Q: What does vdW-DF-cx give for trigonal RbCsPdC2 [P3m1, trigonal]?
A: The formation enthalpy is -0.01 eV atom⁻¹.

Task: estimate the vdW-DF3-opt2 result for AlN [P42/mnm].
Answer: formation enthalpy -1.55 eV atom⁻¹
When AlN (P63mc) is measured, the formation enthalpy is -75.6 kcal/mol (single crystal, 298.15 K, oxygen combustion calorimetry).

Q: What does LAK give for LaCuZnGa2 [I-4m2] (remark: doubtful: it includes the strain energy of another functional's geometry)?
A: The formation enthalpy is -0.53 eV atom⁻¹.

Task: estimate the MACE-MPA-0 (machine-learned potential) result for monoclinic Zn6SSe2Te3 [Pm, monoclinic].
Answer: formation enthalpy -0.60 eV atom⁻¹

Q: What does r²SCAN+rVV10 give for tetragonal ZrAl2Ge [I4/mmm, tetragonal]?
A: The formation enthalpy is -0.49 eV atom⁻¹.

Q: What does MS-B86bl give for rhombohedral BaAg2Ga [R-3m, rhombohedral]?
A: The formation enthalpy is -0.29 eV atom⁻¹.

Q: What does DFT-r2SCAN give for tetragonal Fr2AgCl5 [P4/mmm, tetragonal]?
A: The formation enthalpy is -1.36 eV atom⁻¹.

Task: estimate the DFT (LDA) result for triclinic Rb2Sb2STe2Se [P1, triclinic] (remark: doubtful: it includes the strain energy of another functional's geometry).
Answer: formation enthalpy -0.55 eV atom⁻¹

Q: What does DFT (LDA) give for WOF3 [Cmcm] (remark: doubtful: it includes the strain energy of another functional's geometry)?
A: The formation enthalpy is -2.69 eV atom⁻¹.

Q: What does DFT-PBEsol give for Cu2O3 [Fdd2]?
A: The formation enthalpy is -0.45 eV atom⁻¹.

Task: estimate the DFT (LDA) result for thortveitite-type In2Si2O7.
Answer: formation enthalpy -2.55 eV atom⁻¹

Q: What does MACE-MPA-0 (machine-learned potential) give for orthorhombic BaPtAlSn2 [Imm2, orthorhombic]?
A: The formation enthalpy is -0.66 eV atom⁻¹.